| Formula | Symmetry | System | Theory | Remark | Result | experimental value |
|---|---|---|---|---|---|---|
| CuSnO2 | P4mm | - | PBE+D3(BJ) | doubtful | unit-cell parameter c 4.226 angstrom; average interlayer distance d 4.226 angstrom | - |
| TaNbRu6 | C2/m | neutral Ru vacancy (next to 1 Nb, 8 Ru and 3 Ta), 32-atom cell | r2SCAN meta-GGA | - | average outward breathing displacement of the defect's nearest neighbours -0.017 angstrom; maximum atomic displacement in the host lattice 0.094 angstrom | - |
| Mg2AlB6 | P6/mmm | Va_B^0 (site 1 of 2), supercell of 36 atoms | DFT (PBEsol) | - | density of states N(E) averaged over approximately EF ± 0.4 eV 0.179 states/eV per atom | - |
| TiPdSi2 | P21/m | (010)-oriented surface, thickness t = 3.5 Å | DFT (PBE) | doubtful: it includes the strain energy of another functional's geometry | surface energy per unit area 1.31 J/m² | - |
| Zr4Se5S3 | P1 | - | WC | - | theoretical band gap Eg 0.43 eV | - |
| CuO | P42/mmc | (101) surface, 10.2 Å film | DFT (PBEsol) | - | work function Φ 5.55 eV | CuO (C2/c): work function 5.34 eV (photoemission) |
| SrCuNiAs2 | I-4m2 | (100) surface, 8.3 Å film | DFT (PBEsol) | - | work function Φ 3.77 eV | - |
| rutile GeO2 | - | (001)-oriented surface, thickness t = 4.4 Å | HSE06@PBE | - | valence band maximum below the vacuum level 8.38 eV | - |
| Mg2SiO4 | Pbam | - | DFT (PBEsol) | - | a-axis lattice constant 5.005 angstrom; cell length b 8.781 angstrom; unit-cell parameter c 2.815 angstrom | - |
| HfVO4 | I-4m2 | - | rSCAN | - | theoretical band gap Eg 0.00 eV | - |
| ordered Hf0.5Zr0.5Cl4 | P2 | - | HSEsol | - | theoretical band gap Eg 4.87 eV | - |
| InSb | Pa-3 | - | DFT (PBEsol) | - | a-axis lattice constant 7.935 angstrom; ρ_calc 6.290 g/cm³; average distance from each atom to its closest neighbor 2.825 angstrom; shortest nearest-neighbor distance 2.825 angstrom | InSb (cubic -43m, F-43m): density 5770 kg/m³ |